First-principles data

formula & space group & case & method & remark & result & expt. \\
\hline
Ir$_2$FeTi$_3$ & P4/mmm & - & PBEsol & - & N(E) within ~0.4 eV of E$_F$ 0.832 states/eV per atom & - \\
CaPdAu & C2/m & Cu substituting for Au, 1 in 12 & optB88-vdW & doubtful: it includes the strain energy of another functional's geometry & substitution energy E$_{sub}$ 0.53 eV & - \\
Nb$_4$Ba$_3$O$_{12}$ & Im-3m & Sr substituting for Ba (Sr$_\text{Ba}$), 1 in 6 & PBEsol & doubtful & N(E) within ~0.4 eV of E$_F$ 0.169 states/eV per atom & - \\
Ru3Co2Rh3 & Pmm2 & - & r2SCAN & - & calculated density 11.56 g/cm³; average nearest-neighbor distance 2.607 Å; length of lattice vector a 2.676 Å; b-axis lattice constant 4.236 Å; unit-cell edge length c 9.245 Å; Rh–neighbour distance averaged over the 12 closest atoms 2.654 Å & - \\
MoIr4Cu3Al4 & C2 & (100) surface, 4.1 Å film & r2SCAN+SOC & - & work function 4.74 eV & - \\
CuSr$_2$O$_2$Br(11-20) surface & R-3m & 6.0 Å film & HSEsol & - & calculated VBM–CBM gap 2.79 eV & - \\
Co$_3$MoSi$_5$ & I-4m2 & Ru substituting for Co (Ru$_\text{Co}$) (next to 8 Si), 1 in 12 & r2SCAN+rVV10 & doubtful: it includes the strain energy of another functional's geometry & substitution energy E$_{sub}$ 0.58 eV & - \\
Pd$_2$Ba$_2$Se$_3$S & Pm & - & HSE06 & - & calculated VBM–CBM gap 1.21 eV & - \\
MoLi$_2$OF$_5$ & Cm & neutral Mo on the Li site (Mo$_\text{Li}$), 27-atom cell & HSE06 & doubtful & calculated maximum bandgap in the neighbourhood of the Fermi energy 0.964 eV & - \\
anatase-type tin dioxide & - & neutral native O interstitial (O$_\text{i}$), 30-atom cell & r2SCAN & - & calculated maximum bandgap in the neighbourhood of the Fermi energy 1.784 eV; calculated energy gap between occupied and unoccupied states 1.784 eV & undoped SnO2 (rutile, P42/mnm): band gap = 3.5 eV \\
Si$_4$C$_3$Ge & Amm2 & neutral vacancy on the Ge sublattice (V$_\text{Ge}$), 32-atom cell, from the pure elements & MACE-MPA-0 (machine-learned potential) & - & defect formation enthalpy ΔH$_f$ -0.34 eV & - \\
RhNiCuZn & F-43m & - & AM05 & - & N(E) within ~0.4 eV of E$_F$ 1.323 states/eV per atom & - \\